DFT results

Calculations on tetragonal KO2 with optB86b-vdW yield an O spin moment of 0.33 μB.